Th at the Σ5 symmetric tilt grain boundary on the (210) plane with [001] tilt axis in fcc Ir, solute coverage of one atom per 0.83 nm² | RPBE (remark: the same calculation in r2SCAN missed its lab check) | segregation energy from a substitutional site in bulk Ir (negative if bound) (most stable site): -2.80 eV